Relaxed structures from a DFT study of Al on Ga's site at the As core of the 90° Shockley partial in GaAs (F-43m)

They can include metastable forms and reference structures, such as a clean host or a free molecule. Learned potentials proposed many of the starting structures, and made any amorphous part.

The defect in the dipole's cell (AlAs288Ga287, charge +2), relaxed in r2SCAN:
576
Lattice="19.6274 -19.6999 0.0151 21.968 19.6999 -0.0305 0 0 16.0337" pbc="T T T"
Ga 18 -12.708 0.008
As 10.981 -10.257 0.019
As 17.969 -10.248 0.006
Ga 20.288 -9.432 0.004
As 20.323 -6.974 0.004
As 27.202 -6.99 -0.001
Ga 22.641 -6.152 0.001
Ga 29.505 -6.201 0.017
Ga 8.6 -6.13 0.014
Ga 15.702 -6.146 0
As 8.508 -3.666 0.015
As 15.826 -3.687 -0.002
As 22.761 -3.692 -0.001
As 29.562 -3.744 0.011
Ga 3.814 -2.873 0.009
Ga 18.187 -2.872 0.001
As 18.523 -0.426 0
Ga 1.113 0.423 0.007
As 35.449 2.826 0
As 21.142 2.873 -0.006
As 14.353 3 -0.006
Ga 23.475 3.71 -0.009
Ga 37.758 3.712 -0.016
Ga 16.644 3.754 -0.005
As 30.602 6.102 0.027
As 16.71 6.187 0.004
As 23.583 6.164 -0.005
Ga 19.006 6.993 -0.004
Ga 25.914 6.974 -0.002
Ga 32.939 6.953 -0.004
As 12.134 9.412 -0.012
As 19.024 9.439 0.001
As 25.949 9.436 -0.004
Ga 14.431 10.206 0.025
Ga 21.322 10.265 -0.008
Ga 28.275 10.254 0.007
As 21.283 12.72 -0.012
As 28.249 12.722 -0.009
Ga 16.689 13.463 -0.011
Ga 23.586 13.541 -0.015
As 23.476 15.999 -0.026
Ga 18.851 16.798 -0.023
As 3.465 -0.418 0.059
Ga 7.895 0.425 0.067
Ga 30.59 3.616 0.082
As 14.404 12.644 0.067
Ga 31.873 -3.017 0.214
Ga 13.9 0.618 0.243
As 32.432 -0.627 0.723
Ga 11.624 0.616 1.33
As 34.727 -0.619 1.737
Ga 12.176 -6.066 1.946
As 12.235 -3.577 1.861
As 28.788 -0.477 1.945
Ga 24.324 0.428 1.929
As 10.966 2.934 1.901
Ga 8.702 7.014 1.949
As 16.986 -16.815 2.007
Ga 19.288 -15.98 2.011
As 19.17 -13.53 2.009
As 26.043 -13.502 1.989
Ga 14.471 -12.746 2.013
Ga 21.473 -12.709 2.006
As 14.466 -10.263 2.008
As 21.439 -10.256 2.005
As 28.307 -10.257 1.99
Ga 30.616 -9.507 2.002
Ga 9.817 -9.4 2.027
Ga 16.801 -9.435 2.012
Ga 23.74 -9.431 2.005
As 30.606 -7.081 2.007
As 16.84 -6.966 2.017
As 23.768 -6.98 2.004
As 9.829 -6.906 2.014
Ga 19.177 -6.155 2.01
Ga 26.073 -6.174 2
As 5.024 -3.676 2.022
As 19.303 -3.693 2.015
As 26.164 -3.718 1.996
Ga 35.106 -3.038 2.006
Ga 21.642 -2.86 2
Ga 28.468 -2.934 2.011
Ga 14.673 -2.825 1.982
As 21.966 -0.411 1.98
Ga 17.485 0.429 2.021
Ga 39.28 0.434 1.964
As 4.237 2.875 1.997
As 17.715 2.878 2.002
As 24.636 2.873 1.984
Ga 34.156 3.572 2.005
Ga 20.024 3.705 1.999
Ga 27.01 3.669 1.994
Ga 6.488 3.764 1.96
Ga 13.214 3.824 1.976
As 27.088 6.138 1.997
As 34.102 6.072 1.992
As 13.269 6.239 2.003
As 20.129 6.158 2.001
Ga 29.437 6.939 2.037
Ga 15.577 6.986 2.01
Ga 22.438 6.988 2
As 15.581 9.42 2.025
As 22.473 9.446 1.998
As 29.463 9.427 2.011
Ga 17.873 10.241 2.006
Ga 24.788 10.267 1.998
As 17.833 12.688 2.005
As 24.762 12.73 1.992
Ga 20.119 13.523 1.994
Ga 27.08 13.559 1.998
As 20.007 15.978 1.981
Ga 22.288 16.814 1.976
As 21.974 19.272 1.976
Ga 32.891 -6.303 2.114
Ga 7.344 -2.811 2.058
As 15.18 -0.405 2.063
Ga 4.637 0.431 2.056
As 31.709 2.77 2.135
As 32.854 -3.872 2.238
As 7.026 -0.354 2.197
Ga 31.032 0.396 2.451
As 11.76 -0.371 3.669
Ga 11.17 -2.77 3.917
As 38.082 -0.43 3.908
Ga 27.643 0.404 3.899
Ga 35.695 0.416 3.874
Ga 9.857 3.811 3.933
As 9.845 6.237 3.947
As 20.44 -16.822 4.014
Ga 22.727 -15.985 4.015
As 15.677 -13.542 4.012
As 22.616 -13.539 4.011
Ga 17.998 -12.716 4.011
Ga 24.906 -12.716 4.006
As 10.982 -10.267 4.024
As 17.971 -10.258 4.011
As 24.864 -10.273 4.007
Ga 27.159 -9.477 3.998
Ga 13.304 -9.395 4.004
Ga 20.289 -9.44 4.009
As 20.327 -6.982 4.009
As 27.158 -7.045 4.004
As 13.324 -6.904 3.984
Ga 29.467 -6.335 4.01
Ga 22.64 -6.154 4.006
Ga 15.68 -6.116 4.018
Ga 8.672 -6.022 4.024
As 29.459 -3.921 3.999
As 36.238 -3.768 4.029
As 22.757 -3.698 4.002
As 15.775 -3.647 4.029
As 8.693 -3.509 4.027
Ga 3.789 -2.886 4.015
Ga 18.158 -2.853 4.015
Ga 25.073 -2.877 3.997
As 3.454 -0.428 4.014
As 25.342 -0.423 3.97
Ga 1.129 0.427 3.992
Ga 20.865 0.426 4.013
As 28.148 2.827 4.021
As 14.292 2.883 3.963
As 21.152 2.874 4
As 35.419 2.857 3.992
As 7.573 2.992 3.986
Ga 16.59 3.696 4.002
Ga 23.488 3.705 3.992
Ga 37.756 3.701 3.974
As 16.684 6.146 4.012
As 23.596 6.165 3.998
Ga 32.94 6.939 4.005
Ga 12.138 7.021 4.005
Ga 18.986 6.966 4.004
Ga 25.927 6.985 3.999
As 12.129 9.445 4.01
As 19.013 9.417 4.006
As 25.97 9.455 3.998
Ga 14.44 10.195 4.037
Ga 21.312 10.251 4.003
Ga 28.301 10.292 4.007
As 21.274 12.707 3.998
As 28.306 12.778 3.996
Ga 16.69 13.481 4.017
Ga 23.576 13.529 3.993
As 23.459 15.986 3.983
Ga 18.853 16.818 3.977
As 18.507 -0.408 4.062
Ga 14.062 0.42 4.057
Ga 30.57 3.61 4.129
As 30.596 6.095 4.07
As 14.423 12.623 4.077
Ga 31.667 -3.045 4.242
Ga 8.052 0.608 4.259
As 31.151 -0.64 4.769
Ga 10.322 0.61 5.35
As 28.847 -0.625 5.759
As 34.779 -0.481 5.922
Ga 39.251 0.423 5.923
As 10.945 2.929 5.914
As 16.962 -16.823 6.012
Ga 19.272 -15.991 6.016
As 19.16 -13.538 6.019
As 26.043 -13.5 6.023
Ga 14.508 -12.704 6.016
Ga 21.466 -12.719 6.018
As 21.43 -10.265 6.017
As 28.309 -10.257 6.003
As 14.485 -10.236 6.005
Ga 30.611 -9.482 6.03
Ga 9.817 -9.404 6.028
Ga 16.815 -9.425 6.013
Ga 23.732 -9.442 6.009
As 30.604 -7.054 6.038
As 16.853 -6.964 6.009
As 23.754 -6.994 6.012
As 9.828 -6.911 6.026
Ga 19.186 -6.153 6.011
Ga 26.059 -6.204 6.01
Ga 12.173 -6.066 6.007
As 26.125 -3.758 6.01
As 5.003 -3.702 6.011
As 19.312 -3.696 6.008
As 12.227 -3.572 6.004
Ga 28.424 -3.029 5.985
Ga 21.649 -2.864 6.008
Ga 35.079 -2.945 6.015
Ga 7.314 -2.834 6.012
As 21.973 -0.416 6.012
Ga 4.484 0.435 6.038
Ga 24.298 0.439 5.993
As 4.234 2.886 6.005
As 17.698 2.869 6.01
As 24.618 2.883 6.005
Ga 13.236 3.728 5.973
Ga 20.018 3.693 6.003
Ga 26.977 3.697 5.998
Ga 34.236 3.689 6.034
Ga 6.498 3.764 6.016
As 13.258 6.17 5.994
As 20.125 6.15 6.007
As 27.077 6.158 6.011
As 34.155 6.151 6.008
Ga 8.707 7.008 5.967
Ga 15.558 6.965 6.018
Ga 22.438 6.978 6.002
Ga 29.421 6.967 6.046
As 15.576 9.404 6.038
As 22.471 9.436 6.004
As 29.457 9.445 6.019
Ga 17.871 10.223 6.01
Ga 24.787 10.254 6.002
As 17.841 12.668 6.008
As 24.754 12.716 5.996
Ga 20.119 13.528 5.999
Ga 27.071 13.538 5.994
As 20.008 15.987 5.986
Ga 22.29 16.823 5.986
As 21.98 19.283 5.959
Ga 32.9 -6.291 6.091
Ga 14.638 -2.795 6.056
As 6.78 -0.413 6.096
Ga 17.333 0.427 6.065
As 31.909 2.823 6.146
As 32.867 -3.857 6.171
As 14.935 -0.343 6.193
Ga 32.552 0.442 6.456
As 10.189 -0.4 7.675
Ga 10.827 -2.798 7.919
As 25.499 -0.422 7.934
Ga 27.895 0.417 7.894
Ga 35.933 0.391 7.877
Ga 9.871 3.78 7.931
As 20.434 -16.823 8.021
Ga 22.724 -15.988 8.024
As 15.68 -13.531 8.025
As 22.622 -13.535 8.021
Ga 18 -12.708 8.025
Ga 24.904 -12.675 8.015
As 10.981 -10.257 8.036
As 17.969 -10.248 8.023
As 24.878 -10.235 8.015
Ga 13.313 -9.421 8.013
Ga 20.288 -9.432 8.021
Ga 27.182 -9.436 8.007
As 20.323 -6.974 8.021
As 27.202 -6.99 8.016
As 13.353 -6.946 7.991
Ga 22.641 -6.152 8.018
Ga 29.505 -6.201 8.034
Ga 8.6 -6.13 8.031
Ga 15.702 -6.146 8.017
As 36.229 -3.795 8.002
As 8.508 -3.666 8.032
As 15.826 -3.687 8.014
As 22.761 -3.692 8.016
As 29.562 -3.744 8.028
Ga 3.814 -2.873 8.026
Ga 18.186 -2.872 8.018
Ga 25.081 -2.864 8.008
As 18.523 -0.426 8.017
As 38.231 -0.438 7.961
Ga 1.113 0.423 8.024
Ga 20.849 0.427 8
As 35.448 2.825 8.016
As 7.625 2.89 7.999
As 21.142 2.873 8.01
As 28.185 2.855 7.98
As 14.353 3 8.011
Ga 23.475 3.71 8.007
Ga 37.758 3.712 8.001
Ga 16.644 3.754 8.012
As 30.602 6.103 8.045
As 9.839 6.209 7.965
As 16.71 6.187 8.021
As 23.583 6.164 8.012
Ga 12.139 6.984 7.995
Ga 19.006 6.993 8.013
Ga 25.914 6.974 8.017
Ga 32.939 6.953 8.013
As 12.134 9.412 8.005
As 19.024 9.439 8.018
As 25.949 9.436 8.013
Ga 14.431 10.206 8.042
Ga 21.322 10.265 8.009
Ga 28.275 10.254 8.024
As 21.283 12.72 8.005
As 28.249 12.722 8.008
Ga 16.689 13.463 8.006
Ga 23.586 13.541 8.001
As 23.476 15.999 7.991
Ga 18.851 16.798 7.993
As 3.465 -0.418 8.076
Ga 7.895 0.425 8.084
Ga 30.589 3.617 8.097
As 14.405 12.644 8.084
Ga 31.873 -3.016 8.231
Ga 13.9 0.618 8.26
As 32.431 -0.626 8.74
Ga 11.624 0.616 9.347
As 34.727 -0.619 9.754
As 12.235 -3.577 9.878
Ga 24.324 0.428 9.945
As 10.966 2.934 9.918
As 16.985 -16.816 10.023
Ga 19.288 -15.98 10.027
As 19.17 -13.53 10.026
As 26.043 -13.502 10.005
Ga 14.47 -12.746 10.03
Ga 21.473 -12.709 10.023
As 14.466 -10.263 10.024
As 21.439 -10.256 10.022
As 28.307 -10.257 10.007
Ga 30.616 -9.507 10.018
Ga 9.817 -9.401 10.044
Ga 16.8 -9.435 10.029
Ga 23.74 -9.431 10.022
As 30.606 -7.081 10.024
As 16.84 -6.966 10.034
As 23.768 -6.98 10.021
As 9.829 -6.907 10.031
Ga 19.177 -6.155 10.027
Ga 26.073 -6.174 10.017
Ga 12.176 -6.066 9.963
As 5.024 -3.676 10.038
As 19.303 -3.693 10.032
As 26.164 -3.718 10.013
Ga 35.106 -3.038 10.023
Ga 21.641 -2.86 10.017
Ga 28.469 -2.934 10.028
Ga 14.673 -2.825 9.998
As 28.788 -0.476 9.961
As 21.966 -0.411 9.997
Ga 17.485 0.428 10.038
Ga 39.28 0.434 9.981
As 4.237 2.875 10.014
As 17.715 2.878 10.019
As 24.635 2.873 10
Ga 34.158 3.572 10.02
Ga 20.024 3.705 10.016
Ga 27.009 3.668 10.012
Ga 6.488 3.764 9.977
Ga 13.214 3.824 9.992
As 27.089 6.137 10.015
As 34.101 6.072 10.009
As 13.269 6.239 10.02
As 20.129 6.158 10.017
Ga 8.701 7.014 9.966
Ga 15.577 6.986 10.026
Ga 22.438 6.988 10.016
As 15.581 9.42 10.042
As 22.473 9.446 10.015
As 29.463 9.426 10.028
Ga 17.873 10.241 10.023
Ga 24.788 10.267 10.015
As 17.833 12.688 10.021
As 24.762 12.73 10.009
Ga 20.119 13.523 10.01
Ga 27.08 13.559 10.015
As 20.007 15.978 9.998
Ga 22.288 16.814 9.993
As 21.974 19.273 9.993
Ga 32.891 -6.303 10.13
Ga 7.344 -2.811 10.075
As 15.18 -0.405 10.08
Ga 4.637 0.431 10.072
Ga 29.438 6.939 10.057
As 7.026 -0.354 10.214
As 31.711 2.779 10.153
As 32.854 -3.872 10.255
Ga 31.033 0.401 10.466
As 11.759 -0.371 11.686
Ga 11.17 -2.771 11.934
As 38.083 -0.43 11.925
Ga 27.64 0.401 11.916
Ga 35.695 0.416 11.89
Ga 9.857 3.811 11.95
As 20.439 -16.822 12.031
Ga 22.726 -15.985 12.031
As 15.676 -13.542 12.029
As 22.616 -13.539 12.028
Ga 17.998 -12.716 12.028
Ga 24.906 -12.716 12.023
As 10.982 -10.268 12.041
As 17.971 -10.258 12.028
As 24.864 -10.273 12.024
Ga 27.159 -9.477 12.015
Ga 13.304 -9.395 12.021
Ga 20.289 -9.44 12.026
As 20.327 -6.982 12.026
As 27.158 -7.045 12.021
As 13.324 -6.904 12.001
Ga 29.467 -6.336 12.027
Ga 22.64 -6.154 12.023
Ga 15.68 -6.116 12.035
Ga 8.672 -6.022 12.041
As 29.458 -3.921 12.016
As 36.238 -3.768 12.046
As 22.757 -3.698 12.019
As 15.775 -3.647 12.046
As 8.693 -3.509 12.044
Ga 3.789 -2.886 12.032
Ga 18.158 -2.853 12.032
Ga 25.073 -2.877 12.014
As 3.454 -0.428 12.031
As 25.34 -0.424 11.986
Ga 1.129 0.427 12.008
Ga 20.865 0.426 12.03
As 28.151 2.822 12.038
As 14.292 2.883 11.98
As 21.152 2.874 12.017
As 35.419 2.857 12.008
As 7.573 2.992 12.002
Ga 16.59 3.695 12.019
Ga 23.487 3.705 12.008
Ga 37.756 3.701 11.991
As 16.684 6.146 12.029
As 9.845 6.237 11.963
As 23.595 6.165 12.015
Ga 32.937 6.939 12.022
Ga 12.138 7.021 12.022
Ga 18.986 6.966 12.021
Ga 25.927 6.985 12.016
As 12.129 9.445 12.026
As 19.013 9.417 12.022
As 25.969 9.455 12.015
Ga 21.312 10.251 12.019
Ga 28.301 10.291 12.024
As 21.274 12.707 12.014
As 28.306 12.778 12.013
Ga 16.69 13.481 12.033
Ga 23.576 13.529 12.01
As 23.459 15.986 12
Ga 18.853 16.818 11.994
As 18.507 -0.408 12.079
Ga 14.062 0.42 12.074
As 30.597 6.085 12.086
Ga 14.44 10.195 12.054
As 14.423 12.623 12.094
Al 30.568 3.598 12.152
Ga 31.667 -3.045 12.258
Ga 8.052 0.608 12.276
As 31.15 -0.641 12.785
Ga 10.322 0.61 13.367
As 28.847 -0.625 13.776
As 34.781 -0.481 13.939
Ga 39.251 0.423 13.94
As 10.945 2.929 13.931
As 16.962 -16.823 14.029
Ga 19.272 -15.991 14.033
As 19.16 -13.538 14.036
As 26.043 -13.5 14.04
Ga 14.507 -12.704 14.033
Ga 21.466 -12.719 14.035
As 21.43 -10.265 14.033
As 28.309 -10.257 14.02
As 14.484 -10.236 14.022
Ga 30.611 -9.482 14.047
Ga 9.817 -9.405 14.044
Ga 16.815 -9.425 14.03
Ga 23.731 -9.442 14.026
As 16.853 -6.964 14.026
As 23.754 -6.994 14.029
As 9.828 -6.911 14.043
Ga 19.186 -6.153 14.028
Ga 26.059 -6.204 14.027
Ga 12.173 -6.066 14.024
As 26.125 -3.758 14.027
As 5.003 -3.702 14.028
As 19.312 -3.696 14.025
As 12.227 -3.572 14.02
Ga 28.424 -3.03 14.002
Ga 21.649 -2.864 14.025
Ga 35.079 -2.945 14.032
Ga 7.314 -2.834 14.029
As 21.973 -0.417 14.029
Ga 24.298 0.439 14.01
As 4.233 2.886 14.022
As 17.698 2.869 14.027
As 24.617 2.882 14.022
Ga 13.236 3.728 13.989
Ga 20.018 3.693 14.019
Ga 26.975 3.695 14.014
Ga 6.498 3.764 14.033
As 13.258 6.17 14.01
As 20.125 6.15 14.024
As 27.077 6.157 14.027
As 34.154 6.15 14.025
Ga 8.707 7.008 13.984
Ga 15.558 6.965 14.034
Ga 22.437 6.978 14.019
As 22.471 9.436 14.021
As 29.457 9.444 14.036
Ga 17.871 10.223 14.027
Ga 24.787 10.254 14.019
As 17.841 12.668 14.025
As 24.754 12.716 14.013
Ga 20.119 13.528 14.016
Ga 27.071 13.538 14.011
As 20.007 15.987 14.003
Ga 22.29 16.823 14.003
As 21.98 19.283 13.976
As 30.604 -7.054 14.054
Ga 32.9 -6.291 14.108
Ga 14.638 -2.795 14.072
As 6.78 -0.413 14.112
Ga 4.484 0.435 14.055
Ga 17.333 0.427 14.082
Ga 34.238 3.688 14.053
Ga 29.422 6.967 14.059
As 15.576 9.404 14.055
As 32.867 -3.857 14.187
As 14.934 -0.343 14.21
As 31.91 2.817 14.162
Ga 32.552 0.438 14.474
As 10.189 -0.4 15.692
Ga 10.827 -2.798 15.935
Ga 27.895 0.418 15.911
Ga 35.933 0.391 15.894
Ga 9.871 3.78 15.948
As 20.435 -16.823 16.038
Ga 22.724 -15.988 16.041
As 15.68 -13.531 16.041
As 22.622 -13.535 16.038
Ga 24.904 -12.675 16.032
As 24.878 -10.235 16.032
Ga 13.313 -9.422 16.03
Ga 27.182 -9.436 16.024
As 13.353 -6.946 16.008
As 36.229 -3.795 16.019
Ga 25.081 -2.864 16.025
As 25.499 -0.422 15.951
As 38.232 -0.438 15.978
Ga 20.849 0.427 16.017
As 7.625 2.89 16.016
As 28.185 2.856 15.996
As 9.84 6.209 15.982
Ga 12.139 6.984 16.012
